{"formula": "N_O defect in a-In-Ga-Zn-O with a cation ratio of In:Ga:Zn = 5:1:6", "case": "where the removed O had bonds to Zn (2.02 and 2.24 Å) and In (2.14 and 2.36 Å)", "xc": "HSE06", "remark": "a learned potential made the glass; not checked against measurements, and a related check on crystals missed; one site in one model", "incorporation energy of ½N2 into the O vacancy (initial charge 0, final charge -1, Fermi energy at the CBM, negative if exothermic) [eV]": 1.34, "incorporation energy of ½N2 into the O vacancy (initial charge +2, final charge -1, Fermi energy at the CBM, negative if exothermic) [eV]": 1.53}
{"formula": "Cl on O's site in amorphous In-Zn oxide (In:Zn = 2:1)", "case": "at an O site originally bonded to Zn at 1.87 Å, In at 2.04 Å, Zn at 2.05 Å", "xc": "DD-PBE0", "remark": "a learned potential made the glass; not checked against measurements; one site in one model", "incorporation energy of ½Cl2 into the O vacancy (initial charge 0, final charge +1, Fermi energy at the CBM, negative if exothermic) [eV]": -1.45, "incorporation energy of ½Cl2 into the O vacancy (initial charge +2, final charge +1, Fermi energy at the CBM, negative if exothermic) [eV]": -2.88}
{"formula": "O-site N dopant in a-InGaZnO4", "case": "on O site, pre-defect bond distances to Zn/In/In = 1.96/2.03/2.08 Å", "xc": "HSE06 (relaxed in HSE06)", "remark": "a learned potential made the glass; not checked against measurements, and a related check on crystals missed; one site in one model", "incorporation energy of ½N2 into the O vacancy (initial charge 0, final charge -1, Fermi energy at the CBM, negative if exothermic) [eV]": 1.20, "incorporation energy of ½N2 into the O vacancy (initial charge +2, final charge -1, Fermi energy at the CBM, negative if exothermic) [eV]": 1.01}
{"formula": "F_O defect in a-In-Ga-Zn-O with a cation ratio of In:Ga:Zn = 1:1:4", "case": "average over sites", "xc": "HSE06 (relaxed in HSE06)", "remark": "a learned potential made the glass; not checked against measurements; the sites that gave a value needn't be typical", "incorporation energy of ½F2 into the O vacancy (initial charge 0, final charge +1, Fermi energy at the CBM, negative if exothermic) [eV]": -4.24, "incorporation energy of ½F2 into the O vacancy (initial charge +2, final charge +1, Fermi energy at the CBM, negative if exothermic) [eV]": -4.74}